We ran DFT (r2SCAN) on Fe₂Ni₅ in R-3m, no. 166 (+1.5% (11-20) biaxial strain, out-of-plane dimension fixed) and found that its density of electronic states g(E) within roughly 0.2 eV on either side of the Fermi level is 0.925 states/eV per atom, its spin polarization ratio near the Fermi energy is -69.84 % and its maximum local spin moment is 2.837 μ_B. When gold(III) oxide (Au₂O₃) in Fdd2, no. 43 is calculated with PBE+D4, the electron band mass is 0.92 m_0. When Eu₁₂Rh₆Pb in Im-3, no. 204 is calculated with PBE+U, the total magnetic moment per atom is 4.54 Bohr magnetons per atom. When CuInW₂O₈ in P2, no. 3 (uniaxially strained by +2% along [001]) is calculated with DFT-PBEsol, the E(ε) − E(0) is 2.309 meV/atom. When FeTeSe in Pmn2₁, no. 31 (uniaxially strained by +1.5% along [010]) is calculated with DFT-PBEsol, the softest optical mode frequency at q = 0 (negative if unstable) is 121.5 cm⁻¹. We ran LAK on BaZrPb₂O₇ in Imma, no. 74 (remark: doubtful: it includes the strain energy of another functional's geometry) and found that its ΔH_f is -2.09 eV per atom. We ran DFT (r2SCAN) on Sr₂BiTaO₆ in Pmm2, no. 25 (same cell size and shape as Ba₂BiTaO₆) (remark: doubtful) and found that its reciprocal of the direction-averaged inverse hole effective mass is 1.112 m_0. We ran DFT-PBE on Cs₂CuAsI₆ in Fm-3m, no. 225 and found that its calculated VBM–CBM gap is 0.00 eV.